First-principles data

## bixbyite-type thulium(III) sulfide
r²SCAN results
highest phonon frequency ω_max: 343 cm⁻¹
highest zone-centre LO frequency: 341 cm⁻¹
mean phonon frequency: 188 cm⁻¹
Debye temperature from the first moment of the phonon density of states: 361 K
maximum phonon gap width Δω_max: 36 cm⁻¹
ZPVE: 35.0 meV/atom

## MgZr4O9 in C2/m
r²SCAN results
vibrational frequency with the highest IR intensity: 347 cm⁻¹
intensity of the strongest IR band: 2126 km/mol
total integrated IR intensity: 14682 km/mol
highest LO frequency of the IR-active modes: 792 cm⁻¹

## BaPt2O6 in P-31m, trigonal
r²SCAN results
remark: without LO-TO splitting
highest-frequency Γ mode without LO–TO splitting: 654 cm⁻¹

## AgPSe3F6 in C2/m, monoclinic
r2SCAN with spin–orbit coupling results
conductivity-to-relaxation-time ratio (undoped, most conductive direction, 900 K): 3.7e-05 ×10¹⁸ per Ω m s
second-highest principal conductivity over scattering time at 900 K without doping: 2.8e-05 ×10¹⁸ per Ω m s
smallest principal value of intrinsic σ/τ at 900 K: 1.9e-05 ×10¹⁸ per Ω m s